Computed values

Task: estimate the r2SCAN result for Au6TeSe6 (R-3m) (remark: without LO-TO splitting).
Answer: highest-frequency Γ mode without LO–TO splitting 210 cm-1